Computed values

Task: estimate the r2SCAN+D3(BJ) result for cubic MgCaRb$_2$F$_6$ [Fm$\bar{3}$m, No. 225] (remark: without LO-TO splitting).
Answer: top optical phonon 488 cm-1

Task: estimate the optB88-vdW result for rhombohedral NaScSe$_2$ [R3m, No. 160] (lattice parameters set to ScAgSe$_2$ values).
Answer: theoretical smallest direct gap 2.092 eV

Task: estimate the rVV10 result for ZrTiGeS6 [P3m1] (remark: doubtful: the gap is so narrow that the bands may be crossed or inverted).
Answer: theoretical band gap 0.11 eV

Q: What does r2SCAN give for hexagonal Ni$_2$GeSb [P$\bar{6}$m2, No. 187]?
A: The mean Fermi velocity is 6.521 10⁵ m/s, the Drude plasma energy (mean over directions) is 6.489 eV, the Drude plasma energy (in the basal plane) is 6.797 eV, the Drude plasma energy (along c) is 5.823 eV, the resistivity times mean free path, ρλ (mean over directions) is 8.783 10⁻¹⁶ Ω m² and the resistivity times mean free path, ρλ (in the basal plane) is 7.984 10⁻¹⁶ Ω m².